DFT results

Crystal; Space group; Theory; Remark; Formation energy [eV per atom]; lab value
tetragonal ZrTiW₂Si₂; P4mm, tetragonal; DFT (r2SCAN); -; -0.49; -
TiBr3; R-3; DFT (r2SCAN); doubtful: it includes the strain energy of another functional's geometry; -1.58; formation enthalpy -553 kJ/mol (BiI3 type)
monoclinic Hf₃TeS₂H₃Br₃; Cm, monoclinic; r²SCAN+D3(BJ); -; -1.35; -
SnGe5N8; F-43m; DFT (r2SCAN); doubtful; 0.00; -
Zr4CB3; P2/m; hybrid DFT (HSE06); -; -0.56; -
orthorhombic Pb₂Ge₃Si₃; Amm2, orthorhombic; SCAN; -; 0.28; -
cubic LiHfPtGa; F4̄3m, cubic; LAK; -; -0.90; -
NaYSSe; R3m; DFT (r2SCAN); -; -2.08; -
trigonal Ba₃HfTi₂O₉; P3̄m1, trigonal; hybrid DFT (HSE06); -; -3.30; -
cubic Ca₂AuAs; Fm3̄m, cubic; optB88-vdW; -; -1.11; -
cubic Ca₂AuAg; Fm3̄m, cubic; r²SCAN+SOC; -; -0.56; -
cubic Mo₃WO₈; Pm3̄m, cubic; DFT (r2SCAN); -; -1.93; -
hexagonal Hf₄AuC₂S; P6̄m2, hexagonal; DFT (r2SCAN); -; -1.16; -
monoclinic Be₂Ge₂P₃Bi; C2, monoclinic; mBEEF; -; -0.12; -
orthorhombic Zr₂Ti₂SiGe; Imma, orthorhombic; DFT (PBEsol); -; -0.83; -
Sc4PN3; Pm-3m; RPA@r²SCAN; -; -1.59; -